Compound  Space group  Case  Method  Remark  Result
LaTl5Te4(010) surface  #12  9.2-Å-thick slab  PET-MAD-S 1.6 (machine-learned potential)  -  γ_surf 0.33 J/m²
ordered Ta0.125Nb0.875As0.375P0.625  #5  neutral P vacancy defect (site 3 of 3), 32-atom simulation cell, with respect to the elemental phases  DFT (r2SCAN)  -  formation enthalpy 4.69 eV
CsRu2As2(101) surface  #139  3.9-Å-thick slab  hybrid DFT (HSE06)  doubtful: it includes the strain energy of another functional's geometry  γ_surf 1.06 J/m²
FeCoNi2Pt4  #139  -  MACE-MPA-0 (machine-learned potential)  -  K_0 225 GPa
LaCuZnGa2  #119  Co atom occupying a Cu lattice site, site fraction 1/5  hybrid DFT (HSE06)  -  electronic density of states near the Fermi level (within about 0.4 eV) 0.339 states/eV per atom; spin polarization around the Fermi energy -0.91 %; total spin moment m_s of the cell 1.827 μB; maximum spin magnetic moment on a single atom 2.006 μB
BaMg2Sb2  #15  Te atom occupying a Sb lattice site, site fraction 1/16  GAM  doubtful  total spin moment m_s of the cell 1 μB
Y4Ir7Ge6  #229  neutral Ge on the Ir site (4-fold site), 34-atom simulation cell, with respect to the elemental phases  DFT-PBEsol  -  formation enthalpy 0.64 eV
LaScRhSi2  #119  Al atom occupying a Si lattice site, site fraction 1/10  vdW-DF-cx  doubtful: it includes the strain energy of another functional's geometry  substitutional energy 1.05 eV
ZrTi3Mn2  P4/mmm  -  hybrid DFT (HSE06)  -  electronic density of states near the Fermi level (within about 0.4 eV) 0.604 states/eV per atom
Nb4WC2N3  P-6m2  Hf substituting for W, 1 in 4  DFT (r2SCAN)  -  electronic density of states near the Fermi level (within about 0.4 eV) 0.345 states/eV per atom
Au5Ag2Cu(100) surface  #139  4.0-Å-thick slab  DFT (r2SCAN)  -  γ_surf 1.14 J/m²
Cs2SrMnBr6(10-10) surface  #164  20.0-Å-thick slab  r2SCAN+rVV10  -  valence band maximum below the vacuum level 5.33 eV
BaSrSI2  #1  -  B1WC  -  calculated electronic band gap 3.84 eV
ordered Sn0.5Si2Ge1.5C  #44  -  PET-MAD-S 1.6 (machine-learned potential)  -  volume 17.3 Å^3/atom
Ag2CdZn3Ga2S8  P1  Ge substituting for Ga (site 2 of 2), 1 in 4  hybrid DFT (HSE06)  -  length of lattice vector a 6.504 angstrom; unit-cell parameter b 6.733 angstrom; c-axis lattice parameter 7.946 angstrom; mean dopant–neighbour distance over the 4 closest atoms 2.393 angstrom; change in cell volume per atom 1.002 %
Ru4CuAl5  -  (110)-oriented film, approx. thickness: 9 Å, orientation: {310} (parent cubic basis), substitution: Pt for outermost Ru  hybrid DFT (HSE06)  -  electronic density of states near the Fermi level (within about 0.2 eV) 0.303 states/eV per atom